Calculated properties

DFT-PBEsol gives AgInSTe (space group Cc) a V/N of 28 Å3/atom.
r2SCAN+SOC gives Ba substituting for Mg (12-fold site) in Mg2Si (space group Pnma) (1 in 16) (remark: doubtful: it includes the strain energy of another functional's geometry) a substitutional energy of 0.8 eV.